DFT results

r²SCAN-L run on CaNi2Sb2 (C2/m) (remark: doubtful: it includes the strain energy of another functional's geometry) finished: energy relative to the I4/mmm structure = -13.95 meV/atom
WC run on hcp indium (P63/mmc) (remark: doubtful: it includes the strain energy of another functional's geometry) finished: energy relative to the I4/mmm structure = 5.57 meV/atom
MEAM (force field) run on TiNi3 (P63/mmc) finished: energy relative to the I4/mmm structure = -30.78 meV/atom
MS-B86bl run on Ag4SeF2 (P2/m) (remark: doubtful: it includes the strain energy of another functional's geometry) finished: energy relative to the I4/mmm structure = -59.91 meV/atom
SCAN run on SnTe (P63/mmc) (remark: doubtful: it includes the strain energy of another functional's geometry) finished: energy relative to the I4/mmm structure = 8.27 meV/atom
SCAN run on Ir3Au (R-3m) (remark: doubtful: it includes the strain energy of another functional's geometry) finished: energy relative to the I4/mmm structure = -193.9 meV/atom
EAM (force field) run on PtAg3 (P63/mmc), relaxed from Cmcm finished: energy relative to the I4/mmm structure = 232.3 meV/atom
rMS-RPBEl run on Li4Zn3 (R-3m), input structure in space group R-3m (remark: doubtful: it includes the strain energy of another functional's geometry) finished: energy relative to the I4/mmm structure = -29.18 meV/atom
RPA@r²SCAN run on V2Al (I4/mcm) (remark: doubtful: it includes the strain energy of another functional's geometry) finished: energy relative to the I4/mmm structure = 224.4 meV/atom
WC run on Ag2Zn5Al (Pbam) (remark: doubtful: it includes the strain energy of another functional's geometry) finished: energy relative to the I4/mmm structure = -0.52 meV/atom
AM05 run on fcc tin (remark: doubtful: the k-mesh, or the interpolation on it, may be too coarse) finished: energy relative to the I4/mmm structure = 13.09 meV/atom
RPA@r²SCAN run on Mg2ZrCu (P4/mmm) finished: energy relative to the I4/mmm structure = 82.50 meV/atom
DFT-PBEsol run on CaO2 (I41/amd) finished: energy relative to the I4/mmm structure = 669.9 meV/atom
DFT-HSE06 run on WZnAl2 (Pmm2) (remark: doubtful: it includes the strain energy of another functional's geometry) finished: energy relative to the I4/mmm structure = 136.2 meV/atom
PET-OMAD-S (machine-learned potential) run on Rh2Al3 (P-3m1) finished: energy relative to the I4/mmm structure = 55.22 meV/atom
SCAN+rVV10 run on Ti2Ag3 (Cmcm) (remark: doubtful: it includes the strain energy of another functional's geometry) finished: energy relative to the I4/mmm structure = -52.55 meV/atom
RPA@r²SCAN run on Ni2AgPb (I4/mmm) (remark: doubtful: it includes the strain energy of another functional's geometry) finished: energy relative to the I4/mmm structure = -22.24 meV/atom
DFT-HSE06 run on PuGa (Pm-3m) (remark: doubtful: it includes the strain energy of another functional's geometry) finished: energy relative to the I4/mmm structure = 249.3 meV/atom
DFT-HSE06 run on TaMo6 (Fmmm) (remark: doubtful) finished: energy relative to the I4/mmm structure = 65.13 meV/atom
DFT (LDA) run on mercurous fluoride (F-43m) (remark: doubtful: it includes the strain energy of another functional's geometry) finished: energy relative to the I4/mmm structure = 429.5 meV/atom
PET-OMat-S (machine-learned potential) run on barium peroxide (I41/amd) (remark: doubtful: it relaxed to a cell whose proportions differ from the given one's by over 8%) finished: energy relative to the I4/mmm structure = 800.9 meV/atom
RPA@PBEsol run on CrFe2Ru (I-4m2) (remark: doubtful: it includes the strain energy of another functional's geometry) finished: energy relative to the I4/mmm structure = -9.15 meV/atom
DFT-r2SCAN run on tin selenide (F-43m) finished: energy relative to the I4/mmm structure = 279.8 meV/atom
DFT (LDA) run on HfPd2Cu (P4/mmm) (remark: doubtful: it includes the strain energy of another functional's geometry) finished: energy relative to the I4/mmm structure = 95.25 meV/atom